GeAsTe2 (Pmmm) was studied in r²SCAN+rVV10, where its absorption of a small sphere in water (400 to 700 nm) equals 5.6 μm²/μm³ and its absorption of a small sphere in water (700 to 1350 nm) equals 1.4 μm²/μm³. Pt2IrTe6 (C2/m) was studied in r²SCAN+rVV10, where its absorption of a small sphere in water (400 to 700 nm) equals 14 μm²/μm³ and its absorption of a small sphere in water (700 to 1350 nm) equals 5.4 μm²/μm³. Within r2SCAN, ScHf₂Ag (No. 51) is found to have an absorption of a small sphere in water (400 to 700 nm) of 16 μm²/μm³ and an absorption of a small sphere in water (700 to 1350 nm) of 5.7 μm²/μm³. MgZrPt2Zn2 (P-3m1) was studied in r2SCAN, where its absorption of a small sphere in water (400 to 700 nm) equals 18 μm²/μm³ and its absorption of a small sphere in water (700 to 1350 nm) equals 5.2 μm²/μm³. Y3Pt2 (R-3) was studied in r2SCAN, where its absorption of a small sphere in water (400 to 700 nm) equals 24 μm²/μm³ and its absorption of a small sphere in water (700 to 1350 nm) equals 5.6 μm²/μm³. Within r2SCAN, Ca₂LaMg₅ (No. 139) is found to have an absorption of a small sphere in water (400 to 700 nm) of 25 μm²/μm³ and an absorption of a small sphere in water (700 to 1350 nm) of 5.7 μm²/μm³. Within r2SCAN, Li₃TiPt₄ (No. 139) is found to have an absorption of a small sphere in water (400 to 700 nm) of 15 μm²/μm³ and an absorption of a small sphere in water (700 to 1350 nm) of 3.0 μm²/μm³. Hf₂Ti₄TaNb₂ (No. 2) was studied in r2SCAN, where its absorption of a small sphere in water (400 to 700 nm) equals 11 μm²/μm³ and its absorption of a small sphere in water (700 to 1350 nm) equals 3.7 μm²/μm³. Within r2SCAN, Ca₄Ni₂Zn₃ (No. 12) is found to have an absorption of a small sphere in water (400 to 700 nm) of 28 μm²/μm³ and an absorption of a small sphere in water (700 to 1350 nm) of 6.0 μm²/μm³. L21 Ru₂CrAl was studied in r2SCAN, where its absorption of a small sphere in water (400 to 700 nm) equals 6.9 μm²/μm³ and its absorption of a small sphere in water (700 to 1350 nm) equals 1.8 μm²/μm³. Zr₂CuP (No. 38) was studied in r2SCAN, where its absorption of a small sphere in water (400 to 700 nm) equals 13 μm²/μm³ and its absorption of a small sphere in water (700 to 1350 nm) equals 6.4 μm²/μm³. Within r²SCAN+rVV10, La₄IrPS₂ (No. 10) is found to have an absorption of a small sphere in water (400 to 700 nm) of 8.7 μm²/μm³ and an absorption of a small sphere in water (700 to 1350 nm) of 9.6 μm²/μm³. Ba₂LaAg₂TaO₈ (No. 123) was studied in r2SCAN, where its absorption of a small sphere in water (400 to 700 nm) equals 7.1 μm²/μm³ and its absorption of a small sphere in water (700 to 1350 nm) equals 22 μm²/μm³. Rh₃Ir (No. 65) was studied in r2SCAN, where its absorption of a small sphere in water (400 to 700 nm) equals 6.4 μm²/μm³ and its absorption of a small sphere in water (700 to 1350 nm) equals 1.5 μm²/μm³. Sr3Al2Sn2 (Immm) was studied in r2SCAN, where its absorption of a small sphere in water (400 to 700 nm) equals 12 μm²/μm³ and its absorption of a small sphere in water (700 to 1350 nm) equals 3.6 μm²/μm³. Ta₂Ru₅GaB₂ (No. 127) was studied in r2SCAN, where its absorption of a small sphere in water (400 to 700 nm) equals 7.6 μm²/μm³ and its absorption of a small sphere in water (700 to 1350 nm) equals 3.8 μm²/μm³. Within r2SCAN, La₂ScAlO (No. 123) is found to have an absorption of a small sphere in water (400 to 700 nm) of 18 μm²/μm³ and an absorption of a small sphere in water (700 to 1350 nm) of 5.2 μm²/μm³. CuZnS₂ (No. 115) was studied in r2SCAN, where its absorption of a small sphere in water (400 to 700 nm) equals 12 μm²/μm³ and its absorption of a small sphere in water (700 to 1350 nm) equals 37 μm²/μm³. WRuIr₂ (No. 63) was studied in r2SCAN, where its absorption of a small sphere in water (400 to 700 nm) equals 5.7 μm²/μm³ and its absorption of a small sphere in water (700 to 1350 nm) equals 2.7 μm²/μm³. L12 Pt3Cu (Pm-3m) was studied in r2SCAN, where its absorption of a small sphere in water (400 to 700 nm) equals 13 μm²/μm³ and its absorption of a small sphere in water (700 to 1350 nm) equals 2.2 μm²/μm³. Within r2SCAN, Pd₃AgAu₁₂ (No. 123) is found to have an absorption of a small sphere in water (400 to 700 nm) of 23 μm²/μm³ and an absorption of a small sphere in water (700 to 1350 nm) of 4.9 μm²/μm³. BaTi₂As₂ (No. 139) was studied in r2SCAN, where its absorption of a small sphere in water (400 to 700 nm) equals 14 μm²/μm³ and its absorption of a small sphere in water (700 to 1350 nm) equals 11 μm²/μm³. V₂CrFe (No. 123) was studied in r2SCAN, where its absorption of a small sphere in water (400 to 700 nm) equals 8.3 μm²/μm³ and its absorption of a small sphere in water (700 to 1350 nm) equals 4.2 μm²/μm³. AuInSn (No. 62) was studied in r2SCAN, where its absorption of a small sphere in water (400 to 700 nm) equals 11 μm²/μm³ and its absorption of a small sphere in water (700 to 1350 nm) equals 3.4 μm²/μm³.